formula; system; functional; remark; smallest-magnitude principal value of the ²⁷Al hyperfine tensor [MHz]; intermediate-magnitude principal component of A(²⁷Al) [MHz]; largest-magnitude principal value of the ²⁷Al hyperfine tensor [MHz]
corundum (Al₂O₃); Rhᵢ defect, charge +2, spin 1/2, about Ci symmetry, nucleus: Al with 6 O at 1.80 to 2.09 Å and 1 Rh at 2.27 Å, 2.27 Å from the atom with the most spin, mean of 2 alike; DFT-HSE06; the isotropic part lacks core polarization; -9.49; -11.8; -12.0